{"compound": "CuMg3AlTe5", "space_group": "P1", "system": "(3-10) surface", "method": "r2SCAN+rVV10", "surface formation energy [J/m2]": 0.49}
{"compound": "BaLaH2OF", "space_group": "P4/nmm", "method": "r2SCAN+rVV10", "volume [Å³/atom]": 17.8}
{"compound": "Li3YB2N4", "space_group": "P-3m1, No. 164", "method": "r2SCAN", "volume [Å³/atom]": 11.1}
{"compound": "Mg8MoSn7Sb16", "space_group": "P-4, No. 81", "method": "r2SCAN+rVV10", "theoretical energy gap [eV]": 0.50}
{"compound": "Na2USiO6", "space_group": "P42/m, No. 84", "method": "r2SCAN", "total magnetic moment per atom [μB per atom]": 0.00}
{"compound": "PtSc2Te2", "space_group": "P-3m1, No. 164", "method": "r2SCAN", "mass per unit volume [g/cm³]": 6.33, "cohesive energy of the solid [eV per atom]": 4.69, "density of states at the Fermi level [per eV per atom]": 0.224}
{"compound": "Fe6CoZn", "space_group": "P4/mmm, No. 123", "method": "r2SCAN", "volume [Å³/atom]": 11.8}
{"compound": "PbSnP4N8", "space_group": "Cm", "system": "(111) surface", "method": "r2SCAN+rVV10", "remark": "may be polar", "surface formation energy [J/m2]": 1.49}
{"compound": "Ca2NdAg2", "space_group": "P4/mbm, No. 127", "method": "r2SCAN", "volume [Å³/atom]": 28.6}
{"compound": "Lu3YO6", "space_group": "Ia-3", "method": "r2SCAN+U, at the ground state's structure", "estimated depth of the Ce³⁺ 5d level below the conduction band edge [eV]": 0.64}
{"compound": "GaAl3Sb4", "space_group": "I-42m", "system": "(102) surface", "method": "r2SCAN", "remark": "on (102), with the saddle 0.14 eV below the gas", "E_a(NH3(g) dissociative adsorption, r2SCAN) [eV]": 0.00}
{"compound": "Sn7Nb4O24", "space_group": "P2/m, No. 10", "method": "r2SCAN", "formation energy from the elements [eV per atom]": -2.23}
{"compound": "NaCaScSe3", "space_group": "C2/m, No. 12", "method": "HSE06", "theoretical energy gap [eV]": 2.44}
{"compound": "InGaO2", "space_group": "R-3m, No. 166", "method": "r2SCAN", "volume [Å³/atom]": 12.6}
{"compound": "Pt10As3Te17 (001)", "space_group": "P-1, No. 2", "method": "RPBE", "hydrogen adsorption energy calculated with the RPBE functional [eV]": 0.06}
{"compound": "La2Zn3Cl12 (001)", "space_group": "C2/c, No. 15", "method": "r2SCAN+rVV10", "surface formation energy [J/m2]": 0.32}
{"compound": "Co5Ni2Pt5 (100)", "space_group": "P21/m, No. 11", "method": "r2SCAN", "surface formation energy [J/m2]": 1.93}
{"compound": "Hf2CuAl9", "space_group": "P4/mmm, No. 123", "method": "r2SCAN", "volume [Å³/atom]": 16.1}
{"compound": "MgNi3In2", "space_group": "P-3m1, No. 164", "method": "r2SCAN", "volume [Å³/atom]": 14.6}
{"compound": "Ag3TaTe3Se", "space_group": "R3m, No. 160", "system": "Hf atom occupying a Ta lattice site", "method": "the study of a defect (r2SCAN, against HSE06's band edges)", "defect formation energy at mid-gap under the most favorable growth conditions [eV]": 0.34}
{"compound": "Ge2Si", "space_group": "Imma", "method": "r2SCAN", "mass per unit volume [g/cm³]": 4.40, "E_compound − E_competing phases [meV per atom]": 9, "cohesive energy of the solid [eV per atom]": 4.13}
{"compound": "ZrGa2Al", "space_group": "P-3m1", "method": "r2SCAN", "volume [Å³/atom]": 17.0}
{"compound": "CuNbMo2Se6", "space_group": "Pm, No. 6", "method": "r2SCAN+rVV10", "formation energy from the elements [eV per atom]": -0.73}
{"compound": "Co2GaSb", "space_group": "C2/m, No. 12", "method": "r2SCAN", "mass per unit volume [g/cm³]": 8.73, "E_compound − E_competing phases [meV per atom]": 115, "cohesive energy of the solid [eV per atom]": 3.74, "density of states at the Fermi level [per eV per atom]": 0.45}